Calculated properties

InAl2P2N (No. 156) was studied in DFT-PBE (remark: doubtful: the cell is unstable against strain in DFT), where its second-order elastic constant C11 equals 90.34 GPa, its second-order elastic constant C12 equals 96.75 GPa, its second-order elastic constant C13 equals 50.86 GPa, its second-order elastic constant C33 equals 195.0 GPa and its second-order elastic constant C44 equals 35.23 GPa.
LaAlO3 (P3m1) was studied in DFT-PBEsol (remark: doubtful: the cell is unstable against strain in DFT), where its second-order elastic constant C11 equals 149.5 GPa, its second-order elastic constant C12 equals 160.5 GPa, its second-order elastic constant C13 equals 67.94 GPa, its second-order elastic constant C33 equals 89.90 GPa and its second-order elastic constant C44 equals 30.13 GPa.